* hexagonal La2O3 in P-3m1, Sr on La's site next to Y on La's site, charge 0, spin 1/2, about C1 symmetry, nucleus: O with 1 Y at 2.24 Å, 1 Sr at 2.45 Å, 2 La at 2.45 to 2.68 Å and 1 O at 2.49 Å, 2.49 Å from the atom with the most spin: HSE06 hybrid DFT (remark: a lower, rearranged state exists) ¹⁷O A-tensor eigenvalue of smallest magnitude 15.0 MHz, intermediate-magnitude principal value of the ¹⁷O hyperfine tensor 15.9 MHz, ¹⁷O HFC principal value A_ii (greatest in magnitude) -165 MHz, core-polarization contribution to the ¹⁷O isotropic hyperfine coupling constant 52.4 MHz
* a-GaZnO (Ga:Zn = 1:2), Zn atom (bonded to 4 O; 3.97 Å from the defect) at an O vacancy (charge 0; the missing O was bonded to 1 Ga and 2 Zn; nearest metals Zn at 1.3 Å, Ga at 1.6 Å, Zn at 1.7 Å, Zn at 3.4 Å and Ga at 3.5 Å): r2SCAN meta-GGA (remark: not checked against measurements; a learned potential made the glass; with the core hole its sign may differ) initial-state contribution to the Zn 1s binding energy shift from the average over Zn atoms in the defect-free film -0.26 eV, change in the atom's initial-state Zn 1s binding energy on introducing the defect -0.07 eV
* CoSi2 in Fm-3m, P_{i} diffusion, in its equilibrium configuration P kicks out a host Co atom and occupies its site: r²SCAN + harmonic transition-state theory (remark: not checked against measurements; most of the impurity would be trapped at vacancies, so a measured diffusivity would be lower; reaching this path from the most stable site may cost more) base-10 logarithm of the diffusivity D (m²/s) at 100 °C -44.7, base-10 logarithm of the diffusivity D (m²/s) at 400 °C -27.7, base-10 logarithm of the diffusivity D (m²/s) at 800 °C -19.8, activation energy for diffusion from the Arrhenius slope at 400 °C 2.83 eV, log₁₀[D₀/(m² s⁻¹)] at 400 °C -6.5
* a single W adatom on Ta(110) with Ir in a quarter of its top layer: transition-state theory on RPBE with r²SCAN+rVV10's prefactor (remark: not checked against measurements; the added element's arrangement is assumed; the prefactor is assumed, and may be tenfold off) k_ex per path, adatom ↔ surface atom (T = 25 °C) 4.2e-07 s⁻¹, k_ex per path, adatom ↔ surface atom (T = 100 °C) 0.0028 s⁻¹, k_ex per path, adatom ↔ surface atom (T = 250 °C) 63 s⁻¹, k_ex per path, adatom ↔ surface atom (T = 400 °C) 16000 s⁻¹
* pre-reactive complex for gas-phase ligand exchange between TaHF4 and BH3 to form TaH2F3 and BH2F, singlet state: r²SCAN-D4//ωB97X-D3(BJ) (remark: not checked against measurements) ΔH(298 K) relative to separated reactants -165.9 kJ mol⁻¹
* densified non-crystalline SiO2, reaction Si-O + H2 → Si-H + H-O of one molecule with one Si-O bond, for one 1.65 Å Si–O bond chosen for its low-energy transition state, attacked Si coordinated by 4 O, leaving O by 2 Si, Si–O–Si angle 124°: rev-vdW-DF2 on r²SCAN+rVV10 geometries (remark: barely checked against measurements; the glass is a bond-switching model; probably about 0.2 eV too low, to judge by coupled cluster on molecules) E(TS) − E(free molecule) − E(empty glass) 1.77 eV, barrier to reaction from the molecule's energetically most favourable state beside the bond 1.40 eV
* fragmentation of surface-bound Al(N(CH3)2)3F into Al(N(CH3)2)2F and N(CH3)2 adsorbates on the (110) face of RuAl with a mixed aluminum–ruthenium top layer: r²SCAN+rVV10//rev-vdW-DF2 (remark: the same calculation in rev-vdW-DF2 missed its lab check; the slab's lower magnetic state isn't used) energy barrier for the surface reaction from the adsorbed initial state 0.18 eV
* 4H-SiC (P63mc) with V on 2.78% of the Si sites (1.3×10²¹ cm⁻³), periodic array of neutral dopants, site beside 4 C (quasi-cubic), at the undoped r2SCAN lattice, site symmetry m, no spin-orbit coupling: r2SCAN meta-GGA (remark: not checked against measurements; another form is close in energy, and other methods may prefer it) calculated mean energy of the third-lowest majority-spin impurity band in the gap above the valence band edge 2.57 eV, calculated bottom of the third-lowest majority-spin impurity band in the gap (above the valence band edge) 2.38 eV, calculated top of the third-lowest majority-spin impurity band in the gap (above the valence band edge) 2.87 eV, filling fraction of the third-lowest majority-spin impurity band inside the gap 0.0 %, share on V of the third-lowest majority-spin impurity band in the gap 53 %, share on V's neighbors of the third-lowest majority-spin impurity band in the gap 10 %
* MoSi2 in I4/mmm, vacancy-mediated Co diffusion, on the Mo sublattice, in a pair with one Mo vacancy: RPBE on r²SCAN geometries (remark: not checked against measurements; an upper bound; a lower path may be missing; activation energies built on it missed their lab check) E_m in the (001) plane 5.71 eV, upper bound on the 3D migration barrier 6.10 eV, peak energy of the highest impurity–vacancy exchange step, measured from the most strongly bound impurity–vacancy pair 3.27 eV
* reaction Mo((CH3)3CN)2(NH2)* → Mo((CH3)3CN)(NH2)* + (CH3)3CN* on Mo/N-terminated β-Mo2N(001): harmonic transition-state theory on RPBE//rev-vdW-DF2 (remark: the program warned about an electronic state; only an estimate, as no saddle converged) log10 of the forward rate constant in s⁻¹ at 200 °C 4.6, log10 of the forward rate constant in s⁻¹ at 300 °C 6.2, log10 of the forward rate constant in s⁻¹ at 400 °C 7.3, 300 °C reverse rate constant per site at unit coverages, log10(k/s⁻¹) 4.6
* hydroxylated monoclinic HfO2(-111), with 2.3 terminal OH and 2.3 bridging OH per nm², surface O atom (bonded to Hf, and to Si of the adsorbate; accepting an H bond from O; 0.1 Å above the adsorbate-free surface's top heavy atom) beside reacted SiMe2Cl2 (split into C2H6ClSi (on Hf and O) and Cl (on Hf)), coverage 0.76 per nm²: r²SCAN ΔSCF on r²SCAN+rVV10 geometries (remark: its lab check passed, but had no case like this; other products may be lower) E_B(O 1s) (adsorbate-free surface E_vac = 0, calibrated to one experimental line) 535.81 eV, binding energy offset of the oxygen 1s photoemission peak from the substrate's own peak 0.60 eV, O 1s initial-state shift vs. the substrate line -0.05 eV, final-state (screening) contribution to the O 1s binding energy shift from the substrate line 0.65 eV
* unmodified silver (111), ordered monolayer of the sulfonic acid C12H26O3S (R-SO3H → RSO3* + ½ H2, R = dodecyl), molecular coverage 4.63 nm⁻², 1 per periodic cell: BEEF-vdW on rev-vdW-DF2 geometries (remark: this kind of calculation missed its lab check; such changes were mostly too negative) work function shift ΔΦ on coating -0.87 eV
* a 4-atom Zn cluster on bare RuO2(110), unreacted with the surface: RPBE (remark: the same calculation in r2SCAN+rVV10 missed its lab check; the slab's magnetism may be an artefact) heaped or upright form energy, taken relative to the flat-lying form 0.61 eV
* amorphous In2O3 (a-In2O3), In atom (bonded to 4 O at 2.04 to 2.12 Å) (the higher in coupling of 2 such), non-defective cell, melt-quench realization 7: HSE06 on r²SCAN geometries (remark: such values missed their lab check, which had only other elements; a learned potential made the glass) indium-115 quadrupolar coupling C_Q 272 MHz
* interstitial H in amorphous In-Hf oxide (In:Hf = 5:1), 155-atom sample no. 1: HISS + transition-state theory with r²SCAN prefactors (remark: a learned potential made the glass; the activation energy is too high, to judge by measurements on In-Ga-Zn oxides) defect diffusivity at 100 °C in charge state +1, as log10(D in cm²/s) -20.0, defect diffusivity at 200 °C in charge state +1, as log10(D in cm²/s) -16.0, defect diffusivity at 300 °C in charge state +1, as log10(D in cm²/s) -13.4, defect diffusivity at 400 °C in charge state +1, as log10(D in cm²/s) -11.5
* near-interface H_i at the GaN(0001)/Al2SiO5 interface, Al2SiO5 on N-face GaN(000-1), interface 2, 0.3 Å deep in the GaN, 1 N neighbours for q = +1, 1 Si for q = -1: HSE06 hybrid DFT (remark: one site in one model; this method missed its lab check; includes rebonding) configuration-coordinate difference ΔQ between the +1 and -1 charge states 8.4 amu^½ Å